First-principles data

Q: What does r2SCAN give for Zr at the (11-24)[1-100] symmetric tilt grain boundary in hcp Ru (substituting for Ru 1.8 Å from the boundary plane, one solute atom per 0.65 nm²) (remark: this method missed its lab check)?
A: The E_seg relative to a substitutional site in bulk Ru (negative if bound) is -1.02 eV.

Q: What does RPBE give for sulfur at the coincidence-site-lattice interface between ruthenium (0001) and titanium (0001) (interfacial solute density of one atom per 1.01 nm², 16:13 surface cells in coincidence at 13.9°, titanium layer strained by 2.2% and 2.2%) (remark: not checked against measurements; an idealized interface, with no sites tried inside the Ti)?
A: The impurity segregation energy from substitutional solution in bulk ruthenium, energetically most favourable site (negative if bound) is -2.66 eV.